Simulation summary

| formula | symmetry | method | result |
|---|---|---|---|
| C6H4Cl2CoN2 | No. 62 | r2SCAN+rVV10 | net moment 0.20 μB/atom |
| Sc3AsO7 | C2221 | r2SCAN | mean Bader basin volume (Sc) 8.5 Å³; mean Bader basin volume (As) 5.7 Å³; mean Bader basin volume (O) 12.3 Å³ |